* monoclinic (P21/c) ZrO2 with Gd on 12.5% of the cation sites, Si on 6.25% of the cation sites and compensating vacancies on 3.12% of the O sites, stress-free, one quasi-random Zr26Gd4Si2O62 cell: PBEsol (remark: not checked against measurements; the polar phase is strongly distorted) energy relative to the polar Pca21 phase -6.2 meV per formula unit
* ZrO2 in the tetragonal P42/nmc phase with 6.25% titanium substitution on the cation sublattice, stress-free, Zr30Ti2O64 SQS supercell, one configuration: LDA (remark: the same calculation in r2SCAN+rVV10 missed its lab check) energy relative to the polar Pca21 phase 7.2 meV per formula unit
* monoclinic Hf0.5Zr0.5O2, space group P21/c, with Ge substituted on 9.38% of the cation sublattice, stress-free, Zr15Hf14Ge3O64 SQS supercell, one configuration: LDA (remark: not checked against measurements) energy relative to the polar Pca21 phase -33.0 meV per formula unit
* tetragonal (P42/nmc) HfO2 with Fe on 18.8% of the cation sites and compensating vacancies on 4.69% of the O sites, stress-free, one quasi-random Hf26Fe6O61 cell: PBEsol (remark: the same calculation in r2SCAN+rVV10 missed its lab check; the tetragonal cell is distorted, and is tetragonal only on average) energy relative to the polar Pca21 phase -20.1 meV per formula unit
* Te:Hf0.5Zr0.5O2 in the non-polar Pbcn phase, 6.25% Te on cation sites, stress-free, Hf15Zr15Te2O64 SQS supercell, one configuration: r²SCAN (remark: not checked against measurements) energy relative to the polar Pca21 phase 56.4 meV per formula unit
* tetragonal (P42/nmc) ZrO2 with Ge on 3.12% of the cation sites and uncompensated vacancies on 3.12% of the O sites, stress-free, one quasi-random Zr31GeO62 cell: r²SCAN (remark: the same calculation in r2SCAN+rVV10 missed its lab check) energy relative to the polar Pca21 phase 10.2 meV per formula unit
* tetragonal (P42/nmc) ZrO2 with Gd on 6.25% of the cation sites and Nb on 6.25% of the cation sites, stress-free, one quasi-random Zr28Gd2Nb2O64 cell: PBEsol (remark: the same calculation in r2SCAN+rVV10 missed its lab check) energy relative to the polar Pca21 phase 8.7 meV per formula unit
* tetragonal (P42/nmc) Hf0.5Zr0.5O2 with Nb on 12.5% of the cation sites and N on 6.25% of the anion sites, stress-free, one quasi-random Hf14Zr14Nb4O60N4 cell: r²SCAN+rVV10 (remark: this method missed its lab check) energy relative to the polar Pca21 phase 43.8 meV per formula unit
* ZrO2:La,Ce (antipolar Pbca, La = 6.25% of cations, Ce = 3.12% of cations, compensating V_O = 1.56% of O sites), stress-free, Zr29La2CeO63 SQS supercell, one configuration: r²SCAN (remark: not checked against measurements) energy relative to the polar Pca21 phase -1.9 meV per formula unit
* iron-doped tetragonal HfO2 (space group P42/nmc) with Fe on 6.25% of its cation sites and compensating vacancies on 1.56% of its O sites, stress-free, Hf30Fe2O63 SQS supercell, one configuration: LDA (remark: the same calculation in r2SCAN+rVV10 missed its lab check; the tetragonal cell is distorted, and is tetragonal only on average) energy relative to the polar Pca21 phase 23.0 meV per formula unit
* Hf0.5Zr0.5O2:Be (9.38 cat%) in the monoclinic P21/c phase with compensating V_O on 4.69% of sites, stress-free, Zr15Hf14Be3O61 SQS supercell, one configuration: PBEsol (remark: not checked against measurements) energy relative to the polar Pca21 phase -58.6 meV per formula unit
* ZrO2:Cd (3.12 cat%) in the monoclinic P21/c phase with compensating V_O on 1.56% of sites, stress-free, Zr31CdO63 SQS supercell, one configuration: LDA (remark: not checked against measurements) energy relative to the polar Pca21 phase -37.5 meV per formula unit